Simulation summary

Calculations on rhombohedral Am3Na5O8 in R-3m with r²SCAN yield a saturation magnetic polarisation Js of 0.83 T and a spin polarization P at the Fermi energy of 100 %.

With r²SCAN, we obtain for Hf2Zr8MnSb5 in I422 a g(EF) of 0.68 per eV per atom.

With r²SCAN, we obtain for monoclinic magnesium chromate(VI) in C2/m an electron effective mass for density of states calculations of 6.9 m_0, a 300 K effective density of conduction-band states NC of 4.6e+20 cm⁻³, an energy offset of the second conduction band from the first of 0.01 eV, a hole effective mass of 6.7 m_0, a hole DOS effective mass of 11 m_0 and an effective density of states in the valence band at 300 K of 8.6e+20 cm⁻³.

Calculations on monoclinic PdBiCa2O6 in P2_1/c with r²SCAN yield an imaginary part of the interband dielectric function at 3 eV of 6.6 and an imaginary part of the interband dielectric function at 5 eV of 3.0.

Calculations on tetragonal Ga2Zn2La in I4/mmm with r²SCAN yield a 450 nm reflectance of 54 %, a 550 nm reflectance of 56 %, a 633 nm reflectance of 54 % and a 650 nm reflectance of 54 %.

Calculations on Nb2WSeS5 in Cm with r2SCAN+rVV10 yield a number of electrons in occupied 4d states per Nb atom of 4.1, a number of electrons in occupied 5d states per W atom of 4.8, a number of electrons in occupied 4p states per Se atom of 4.2, a normalized first moment of the occupied Se 4p projected density of states about EF of -2.72 eV, a number of electrons in occupied 3p states per S atom of 4.4 and a normalized first moment of the occupied S 3p projected density of states about EF of -3.17 eV.

With r²SCAN, we obtain for cubic PtFr2H6 in Fm-3m an energy above the convex hull of 0.0 meV/atom, a crystal density of 5.60 g/cm3 and a formation energy per atom including spin-orbit coupling of -0.444 eV per atom.

Calculations on tetragonal Mn4MoTa5 in P4/mmm with r²SCAN yield a main component Vzz of the EFG tensor at Mo of 4.18 ×10²¹ V/m², a molybdenum electric field gradient (EFG) asymmetry parameter of 0.00, an absolute value of eQV_zz/h at the molybdenum nucleus of 2.22 MHz and a highest nuclear quadrupole resonance frequency of molybdenum of 0.666 MHz.